DFT results

Compound & Symmetry & Functional & Formation energy from the elements [eV per atom] \\
\hline
Ge2Sn2Si3C & Amm2 & PET-MAD-S 1.6 (machine-learned potential) & 0.33 \\
Sb2OSTe & C2/m & r2SCAN+D3(BJ)-ATM & -0.61 \\